Calculated properties

| formula | space group | case | method | λ_e-ph |
|---|---|---|---|---|
| BaCd4Ge2 | Cmmm | - | linear response in r2SCAN | 0.41 |
| ZrTaC2 | R-3m | - | linear response in r2SCAN | 0.58 |
| Sr₈AgN₄ | R3̄m, no. 166 | - | linear response in r2SCAN | 0.09 |
| Y₃In₅ | Cmcm, no. 63 | - | linear response in PBEsol | 0.37 |
| BaNiGe | Pnma, no. 62 | - | linear response in r2SCAN | 0.52 |
| Ti2V3C5 | C2/m | - | linear response in PBEsol | 0.62 |
| RhAs | Pnma | - | linear response in r2SCAN | 0.44 |
| Sc₃Zn₃N | Fd3̄m, no. 227 | - | linear response in r2SCAN | 0.27 |
| Sc₄GaS₃ | I4/mmm, no. 139 | - | linear response in r2SCAN | 0.22 |
| Pr₁₂MgNi₆ | Im3̄, no. 204 | - | linear response in r2SCAN | 0.615 |
| orthorhombic RhSi | - | - | linear response in r2SCAN | 0.32 |
| Sc₅O₇ | C2/m, no. 12 | - | linear response in r2SCAN | 0.301 |
| BaPdGa₆ | P4/mmm, no. 123 | - | linear response in PBEsol | 0.45 |
| LaNbSi₃ | P6₃/mmc, no. 194 | - | linear response in r2SCAN | 0.66 |
| MgPd₂ | Pnma, no. 62 | - | linear response in r2SCAN | 0.09 |
| Y₃Cu₂ | P4/mbm, no. 127 | spin-orbit: if heavy | linear response in r2SCAN | 0.52 |